Simulation summary

compound  symmetry  theory  result
CaZnTe2  R-3m  vdW-DF-cx  volume 28 Å³/atom
CuAu-ordered In₀.₅Ga₀.₅Sb  -  revPBE  bulk modulus 37 GPa